Computed values

Within RPBE//rev-vdW-DF2, CH₃C(CH₂)CH₃* → CH₃C(CH₂)CH₂* + H* on the Al-terminated NiAl(100) surface (remark: not checked against measurements) is found to have a reaction energy at infinite separation of the adsorbed species of -0.28 eV. Within BEEF-vdW on rev-vdW-DF2 geometries, an ordered monolayer of the alcohol C8H18O (R-OH → RO* + H*, R = octyl, H* on a surface anion) on bare tetragonal SrTiO3(001), TiO2-ended (3-molecule cell, 4.95 molecules/nm²) (remark: this kind of calculation missed its lab check; such changes were mostly too negative) is found to have a ΔWF upon coating (vacuum-level offset, band bending not included) of -0.78 eV.